Calculated properties

[rVV10] CeHCl2 (space group P6_3/mmc) (remark: without LO-TO splitting): highest phonon wavenumber at q = 0 (without LO–TO splitting) = 1109 1/cm
[PBEsol] Mg2Pb4S3Se3 (space group C2/m): average volume per atom = 24.5 Å³ per atom
[HSE06] LuBa2PO6 (space group Fm-3m), +0.8% (001) biaxial strain: calculated band gap = 6.25 eV
[HSE06] V5Al (space group Cmmm), at 5 GPa: DOS within ~0.2 eV of E_F = 0.565 states/eV per atom
[PET-OMat-S (machine-learned potential)] SnInZr4N2 (space group P-6m2) (remark: without LO-TO splitting): highest phonon wavenumber at q = 0 (without LO–TO splitting) = 484 1/cm
[HSE06] CaLiAs (space group P6_3/mmc): calculated band gap = 1.74 eV
[RPA@r2SCAN] B2Al2NAs2P (space group P1): ΔE_mix vs. C2 B2Al2NP3 and C2 B2Al2NAs3 = -7.500 meV/atom
[SevenNet-0 (machine-learned potential)] Li4OI2 (space group I4/mmm): G_H = 7.40 GPa, E_VRH = 17.29 GPa, elastic tensor component C11 = 48.32 GPa, elastic tensor component C12 = 12.96 GPa, elastic tensor component C13 = 3.35 GPa, elastic tensor component C33 = 2.06 GPa
[r2SCAN+rVV10] GaInSc2N4 (space group R3m): formation energy from the elements = -1.17 eV/atom
[rev-vdW-DF2] Sn3SSe3Te2 (space group P3m1): average volume per atom = 28.2 Å³ per atom
[PBEsol] ZnCu2CdO4 (space group P-42m) (remark: doubtful: the cell and its end members may not have kept one structure): ΔE_mix vs. P-43m Cd3ZnO4 and P-43m Cu3ZnO4 = 17.57 meV/atom
[PBEsol] Sc2SbBi (space group P63/mmc): formation energy from the elements = -0.87 eV/atom